a mean-field microkinetic model on rev-vdW-DF2 (worse than guessing on published processes) predicts that the thermal ALD process for CoSi2 with Co2(CO)8 as the first precursor and SiH2Cl2 as the second reactant on Si-terminated CoSi2(111) (doses: 10 Pa for 2 s then 100 Pa for 10 s, with 5 s purges) (remark: this model missed its lab check; growth from the precursor alone may be false; the model has no sink for the precursor's carbon, so any that stays limits growth; some by-products' volatility is assumed; no growth of CoSi2, with solid SiO2 favoured; that may be false, as this functional puts deposition too far uphill; not yet steady) has a net Co loading per cycle at T = 200 °C of 0.00 atoms/nm² and a net Si loading per cycle at T = 200 °C of 0.00 atoms/nm².
a mean-field microkinetic model on RPBE//rev-vdW-DF2 (worse than guessing on published processes) gives the thermal ALD cycle Co(CH2CHCH2)(CO)3 → purge → SiH2Cl2 → purge for CoSi on the Co/Si-terminated (100) surface of CoSi (doses: 10 Pa for 2 s then 100 Pa for 10 s, with 5 s purges) (remark: this model missed its lab check; growth from the precursor alone may be false; the model has no sink for the precursor's carbon, so any that stays limits growth; some by-products' volatility is assumed; self-limited growth, off the film's composition; growth that counts as self-limited may still rise with the dose) a net Co loading per cycle at T = 400 °C of 0.28 atoms/nm² and a net Si loading per cycle at T = 400 °C of 0.56 atoms/nm².